First-principles data

Q: What does DD-r2SCAN give for a Si atom occupying a La lattice site paired with H at an interstitial site in A-type lanthanum sesquioxide (most stable configuration of each charge state) (remark: not checked against measurements)?
A: The lowest principal value of the elastic dipole (positive if it expands the crystal) (charge -2, Fermi level at the valence band top) is 2.2 eV, the middle principal value of the elastic dipole (positive if it expands the crystal) (charge -2, Fermi level at the valence band top) is 5.4 eV and the highest principal value of the elastic dipole (positive if it expands the crystal) (charge -2, Fermi level at the valence band top) is 11.0 eV.

Q: What does DD-r2SCAN give for a S atom occupying a N lattice site in beta-trisilicon tetranitride (most stable configuration of each charge state) (remark: a doubtful state; not checked against measurements)?
A: The lowest principal value of the elastic dipole (positive if it expands the crystal) (charge -1, Fermi level at the valence band top) is 6.9 eV, the middle principal value of the elastic dipole (positive if it expands the crystal) (charge -1, Fermi level at the valence band top) is 15.8 eV and the highest principal value of the elastic dipole (positive if it expands the crystal) (charge -1, Fermi level at the valence band top) is 26.8 eV.

Task: estimate the HSE06 result for a F atom occupying an O lattice site paired with H at an interstitial site in hafnon (hafnium(IV) silicate) (most stable configuration of each charge state) (remark: not checked against measurements).
Answer: lowest principal value of the elastic dipole (positive if it expands the crystal) (charge 0) -1.1 eV, middle principal value of the elastic dipole (positive if it expands the crystal) (charge 0) 2.6 eV and highest principal value of the elastic dipole (positive if it expands the crystal) (charge 0) 10.9 eV

Q: What does PBEsol give for a Ga atom occupying an Al lattice site paired with a vacancy on the Al sublattice in wurtzite aluminium nitride (space group P63mc, hexagonal) (minimum-energy geometry along the jump path) (remark: a rival form or path lies close; not checked against measurements)?
A: The lowest principal value of the elastic dipole (positive if it expands the crystal) (charge -3, Fermi level at the valence band top) is -11.3 eV, the middle principal value of the elastic dipole (positive if it expands the crystal) (charge -3, Fermi level at the valence band top) is 23.2 eV and the highest principal value of the elastic dipole (positive if it expands the crystal) (charge -3, Fermi level at the valence band top) is 23.2 eV.

Task: estimate the r2SCAN result for a N atom occupying an O lattice site in α-aluminum(III) oxide (space group R-3c, rhombohedral) (most stable configuration of each charge state) (remark: the supercell may bias an open shell's anisotropy; not checked against measurements).
Answer: lowest principal value of the elastic dipole (positive if it expands the crystal) (charge 0) -0.2 eV, middle principal value of the elastic dipole (positive if it expands the crystal) (charge 0) 5.0 eV and highest principal value of the elastic dipole (positive if it expands the crystal) (charge 0) 6.3 eV

Task: estimate the DD-r2SCAN result for a Si atom occupying a Hf lattice site paired with a vacancy on the O sublattice in hafnium zirconate (HfZrO4) (space group Pc, monoclinic) (ordered alloy, ground-state structure in each charge state) (remark: the supercell may bias an open shell's anisotropy; not checked against measurements).
Answer: lowest principal value of the elastic dipole (positive if it expands the crystal) (charge -1, Fermi level at the valence band top) 0.8 eV, middle principal value of the elastic dipole (positive if it expands the crystal) (charge -1, Fermi level at the valence band top) 4.8 eV and highest principal value of the elastic dipole (positive if it expands the crystal) (charge -1, Fermi level at the valence band top) 7.7 eV

Q: What does r2SCAN give for Cd on Co's site in B20 CoSi (space group P213) (remark: not checked against measurements)?
A: The lowest principal value of the elastic dipole (positive if it expands the crystal) is 16.9 eV, the middle principal value of the elastic dipole (positive if it expands the crystal) is 16.9 eV and the highest principal value of the elastic dipole (positive if it expands the crystal) is 22.0 eV.

Task: estimate the r2SCAN result for Si on Hf's site next to interstitial N in monoclinic HfO2 (space group P21/c) (in its lowest form at each charge) (remark: not checked against measurements).
Answer: lowest principal value of the elastic dipole (positive if it expands the crystal) (charge +1, Fermi level at the valence band top) -1.7 eV, middle principal value of the elastic dipole (positive if it expands the crystal) (charge +1, Fermi level at the valence band top) 5.8 eV and highest principal value of the elastic dipole (positive if it expands the crystal) (charge +1, Fermi level at the valence band top) 9.8 eV

Task: estimate the r2SCAN result for an O atom occupying a C lattice site paired with a P atom occupying a Si lattice site in 3C-carborundum (space group F-43m, cubic) (most stable configuration of each charge state) (remark: the pair may not be bound; not checked against measurements).
Answer: lowest principal value of the elastic dipole (positive if it expands the crystal) (charge +3, Fermi level at the valence band top) -6.1 eV, middle principal value of the elastic dipole (positive if it expands the crystal) (charge +3, Fermi level at the valence band top) -6.1 eV and highest principal value of the elastic dipole (positive if it expands the crystal) (charge +3, Fermi level at the valence band top) 7.7 eV

Task: estimate the HSE06 result for As at an interstitial site in indium gallium zinc oxide (InGaZnO4) (space group P2/m, monoclinic) (cation-ordered cell, lowest-energy image of the migration path) (remark: a rival form or path lies close; not checked against measurements).
Answer: lowest principal value of the elastic dipole (positive if it expands the crystal) (charge +3, Fermi level at the valence band top) 14.0 eV, middle principal value of the elastic dipole (positive if it expands the crystal) (charge +3, Fermi level at the valence band top) 23.3 eV and highest principal value of the elastic dipole (positive if it expands the crystal) (charge +3, Fermi level at the valence band top) 47.5 eV

Q: What does r2SCAN give for a substitutional Zn atom paired with a vacancy in face-centered cubic elemental rhodium (minimum-energy geometry along the jump path) (remark: a rival form or path lies close; the same calculation in PBEsol missed its lab check)?
A: The lowest principal value of the elastic dipole (positive if it expands the crystal) is -8.9 eV, the middle principal value of the elastic dipole (positive if it expands the crystal) is -8.5 eV and the highest principal value of the elastic dipole (positive if it expands the crystal) is -8.1 eV.

Task: estimate the HSE06 result for As at an interstitial site in cassiterite (tin(IV) oxide) (minimum-energy geometry along the jump path) (remark: depends on the cell's size; a rival form or path lies close; not checked against measurements).
Answer: lowest principal value of the elastic dipole (positive if it expands the crystal) (charge +3, Fermi level at the valence band top) 15.6 eV, middle principal value of the elastic dipole (positive if it expands the crystal) (charge +3, Fermi level at the valence band top) 18.5 eV and highest principal value of the elastic dipole (positive if it expands the crystal) (charge +3, Fermi level at the valence band top) 28.3 eV

Q: What does DD-r2SCAN give for interstitial H in zinc-blende InP (space group F-43m) (in its lowest form at each charge)?
A: The lowest principal value of the elastic dipole (positive if it expands the crystal) (charge -1, Fermi level at the valence band top) is -0.7 eV, the middle principal value of the elastic dipole (positive if it expands the crystal) (charge -1, Fermi level at the valence band top) is 1.1 eV and the highest principal value of the elastic dipole (positive if it expands the crystal) (charge -1, Fermi level at the valence band top) is 1.1 eV.

Task: estimate the PBEsol result for a Hf atom occupying a Ta lattice site in theta-tantalum(III) nitride (remark: not checked against measurements).
Answer: lowest principal value of the elastic dipole (positive if it expands the crystal) 4.4 eV, middle principal value of the elastic dipole (positive if it expands the crystal) 5.0 eV and highest principal value of the elastic dipole (positive if it expands the crystal) 5.0 eV

Q: What does HSE06 give for a vacancy on the Si sublattice paired with H at an interstitial site in zincblende SiGe (space group F-43m, cubic) (ordered alloy, ground-state structure in each charge state) (remark: not checked against measurements)?
A: The lowest principal value of the elastic dipole (positive if it expands the crystal) (charge 0) is -13.9 eV, the middle principal value of the elastic dipole (positive if it expands the crystal) (charge 0) is -1.0 eV and the highest principal value of the elastic dipole (positive if it expands the crystal) (charge 0) is 4.3 eV.

Q: What does HSE06 give for interstitial N in wurtzite gallium mononitride (space group P63mc, hexagonal) (most stable configuration of each charge state) (remark: not checked against measurements)?
A: The lowest principal value of the elastic dipole (positive if it expands the crystal) (charge -1, Fermi level at the valence band top) is 10.9 eV, the middle principal value of the elastic dipole (positive if it expands the crystal) (charge -1, Fermi level at the valence band top) is 12.1 eV and the highest principal value of the elastic dipole (positive if it expands the crystal) (charge -1, Fermi level at the valence band top) is 23.3 eV.

Task: estimate the PBEsol result for interstitial P in rutile GeO2 (space group P42/mnm) (in the lowest form on its migration path) (remark: not checked against measurements).
Answer: lowest principal value of the elastic dipole (positive if it expands the crystal) (charge +3, Fermi level at the valence band top) 27.8 eV, middle principal value of the elastic dipole (positive if it expands the crystal) (charge +3, Fermi level at the valence band top) 29.1 eV and highest principal value of the elastic dipole (positive if it expands the crystal) (charge +3, Fermi level at the valence band top) 32.3 eV

Q: What does HSE06 give for N on Si's site next to a vacancy of Si in diamond cubic Si (space group Fd-3m) (in its lowest form at each charge)?
A: The lowest principal value of the elastic dipole (positive if it expands the crystal) (charge +1, Fermi level at the valence band top) is -26.9 eV, the middle principal value of the elastic dipole (positive if it expands the crystal) (charge +1, Fermi level at the valence band top) is -26.9 eV and the highest principal value of the elastic dipole (positive if it expands the crystal) (charge +1, Fermi level at the valence band top) is 1.3 eV.

Task: estimate the RPBE result for a B atom occupying a Si lattice site in C54-titanium disilicide (remark: not checked against measurements).
Answer: lowest principal value of the elastic dipole (positive if it expands the crystal) -7.2 eV, middle principal value of the elastic dipole (positive if it expands the crystal) -4.6 eV and highest principal value of the elastic dipole (positive if it expands the crystal) -4.2 eV

Task: estimate the HSEsol result for a Cd atom occupying a Si lattice site in α-quartz silicon(IV) oxide (space group P3221, trigonal) (most stable configuration of each charge state) (remark: the supercell may bias an open shell's anisotropy; not checked against measurements).
Answer: lowest principal value of the elastic dipole (positive if it expands the crystal) (charge -1, Fermi level at the valence band top) 0.5 eV, middle principal value of the elastic dipole (positive if it expands the crystal) (charge -1, Fermi level at the valence band top) 2.8 eV and highest principal value of the elastic dipole (positive if it expands the crystal) (charge -1, Fermi level at the valence band top) 10.5 eV

Q: What does r2SCAN give for Ge at an interstitial site in diamond (carbon) (minimum-energy geometry along the jump path) (remark: this method missed its lab check)?
A: The lowest principal value of the elastic dipole (positive if it expands the crystal) (charge 0) is 42.2 eV, the middle principal value of the elastic dipole (positive if it expands the crystal) (charge 0) is 47.5 eV and the highest principal value of the elastic dipole (positive if it expands the crystal) (charge 0) is 92.9 eV.

Task: estimate the r2SCAN result for H at an interstitial site paired with H at an interstitial site in bixbyite yttrium sesquioxide (most stable configuration of each charge state) (remark: the pair may not be bound; not checked against measurements).
Answer: lowest principal value of the elastic dipole (positive if it expands the crystal) (charge +2, Fermi level at the valence band top) 3.3 eV, middle principal value of the elastic dipole (positive if it expands the crystal) (charge +2, Fermi level at the valence band top) 4.9 eV and highest principal value of the elastic dipole (positive if it expands the crystal) (charge +2, Fermi level at the valence band top) 8.2 eV

Task: estimate the r2SCAN result for Cr on Zr's site in monoclinic ZrO2 (space group P21/c) (in its lowest form at each charge) (remark: the supercell may bias an open shell's anisotropy; not checked against measurements).
Answer: lowest principal value of the elastic dipole (positive if it expands the crystal) (charge -1, Fermi level at the valence band top) -10.7 eV, middle principal value of the elastic dipole (positive if it expands the crystal) (charge -1, Fermi level at the valence band top) -2.9 eV and highest principal value of the elastic dipole (positive if it expands the crystal) (charge -1, Fermi level at the valence band top) 1.1 eV

Task: estimate the r2SCAN result for an Ir atom occupying a Ni lattice site in MnP-type nickel monosilicide (space group Pnma, orthorhombic) (remark: not checked against measurements).
Answer: lowest principal value of the elastic dipole (positive if it expands the crystal) 5.8 eV, middle principal value of the elastic dipole (positive if it expands the crystal) 6.5 eV and highest principal value of the elastic dipole (positive if it expands the crystal) 7.7 eV

Q: What does HSE06 give for Ti on Zn's site in wurtzite ZnO (space group P63mc) (in its lowest form at each charge) (remark: not checked against measurements)?
A: The lowest principal value of the elastic dipole (positive if it expands the crystal) (charge +2, Fermi level at the valence band top) is 5.0 eV, the middle principal value of the elastic dipole (positive if it expands the crystal) (charge +2, Fermi level at the valence band top) is 8.0 eV and the highest principal value of the elastic dipole (positive if it expands the crystal) (charge +2, Fermi level at the valence band top) is 8.0 eV.

Q: What does HSE06 give for an Al atom occupying a Mg lattice site paired with a vacancy on the Mg sublattice in periclase (magnesium monoxide) (minimum-energy geometry along the jump path) (remark: a rival form or path lies close; not checked against measurements)?
A: The lowest principal value of the elastic dipole (positive if it expands the crystal) (charge -1, Fermi level at the valence band top) is -1.7 eV, the middle principal value of the elastic dipole (positive if it expands the crystal) (charge -1, Fermi level at the valence band top) is -1.7 eV and the highest principal value of the elastic dipole (positive if it expands the crystal) (charge -1, Fermi level at the valence band top) is -0.4 eV.

Task: estimate the RPBE result for a substitutional Zn atom paired with a vacancy in hexagonal close-packed elemental ruthenium (minimum-energy geometry along the jump path) (remark: a rival form or path lies close; the same calculation in PBEsol missed its lab check).
Answer: lowest principal value of the elastic dipole (positive if it expands the crystal) -7.1 eV, middle principal value of the elastic dipole (positive if it expands the crystal) -7.0 eV and highest principal value of the elastic dipole (positive if it expands the crystal) -3.5 eV

Q: What does PBEsol give for a Pt atom occupying a Ti lattice site paired with a vacancy on the Ti sublattice in osbornite (titanium(III) nitride) (minimum-energy geometry along the jump path) (remark: not checked against measurements)?
A: The lowest principal value of the elastic dipole (positive if it expands the crystal) is 5.6 eV, the middle principal value of the elastic dipole (positive if it expands the crystal) is 9.5 eV and the highest principal value of the elastic dipole (positive if it expands the crystal) is 11.7 eV.

Task: estimate the PBEsol result for Y on Al's site in L12 Al3Sc (space group Pm-3m) (remark: not checked against measurements).
Answer: lowest principal value of the elastic dipole (positive if it expands the crystal) 10.6 eV, middle principal value of the elastic dipole (positive if it expands the crystal) 11.1 eV and highest principal value of the elastic dipole (positive if it expands the crystal) 11.1 eV

Q: What does DD-r2SCAN give for Ni on Ga's site in beta-Ga2O3 (space group C2/m) (in its lowest form at each charge) (remark: not checked against measurements)?
A: The lowest principal value of the elastic dipole (positive if it expands the crystal) (charge +1, Fermi level at the valence band top) is -7.1 eV, the middle principal value of the elastic dipole (positive if it expands the crystal) (charge +1, Fermi level at the valence band top) is -7.0 eV and the highest principal value of the elastic dipole (positive if it expands the crystal) (charge +1, Fermi level at the valence band top) is -4.9 eV.

Q: What does r2SCAN give for Ti at an interstitial site in zincblende gallium monoarsenide (most stable configuration of each charge state)?
A: The lowest principal value of the elastic dipole (positive if it expands the crystal) (charge +2, Fermi level at the valence band top) is 7.1 eV, the middle principal value of the elastic dipole (positive if it expands the crystal) (charge +2, Fermi level at the valence band top) is 7.1 eV and the highest principal value of the elastic dipole (positive if it expands the crystal) (charge +2, Fermi level at the valence band top) is 8.0 eV.

Q: What does HSE06 give for a Zn atom occupying a B lattice site in c-boron nitride (most stable configuration of each charge state) (remark: not checked against measurements)?
A: The lowest principal value of the elastic dipole (positive if it expands the crystal) (charge 0) is 18.5 eV, the middle principal value of the elastic dipole (positive if it expands the crystal) (charge 0) is 26.9 eV and the highest principal value of the elastic dipole (positive if it expands the crystal) (charge 0) is 26.9 eV.